First-principles data

molybdenum (Mo) (Im-3m, no. 229), ordered alloy with Pb substituting for 1 of 16 Mo atoms, Mo₁₅Pb cell in Pm-3m, no net charge, uniaxial-stress tension in [100], other stress components zero; RPBE; true tensile stress (at 1% tensile strain): 2.68 GPa; true tensile stress (at 2.5% tensile strain): 6.39 GPa; true tensile stress (at 5% tensile strain): 11.8 GPa; true tensile stress (at 7.5% tensile strain): 15.8 GPa; true tensile stress (at 10% tensile strain): 18.3 GPa; true tensile stress (at 12.5% tensile strain): 18.8 GPa